First-principles data

rev-vdW-DF2 run on Sr2Te5Cl2 (No. 63) finished: calculated bandgap energy = 0.00 eV
PBEsol run on KIr4O8 (No. 87) finished: calculated bandgap energy = 0.00 eV
r2SCANh run on AuGaS2 (No. 43) finished: calculated bandgap energy = 2.59 eV
HSE06 run on Er2NiH6 (No. 139) (remark: 4f levels left out) finished: calculated bandgap energy = 0.00 eV
HSE06 run on Cu3GaAl2O6 (No. 164) finished: calculated bandgap energy = 3.00 eV
HSE06 run on CoV2Se4 (No. 12) finished: calculated bandgap energy = 0.95 eV
HSE06 run on Cu2AuTaTe4 (No. 111) finished: calculated bandgap energy = 1.52 eV
HSE06 run on ZnBe2O3 (No. 36) finished: calculated bandgap energy = 5.77 eV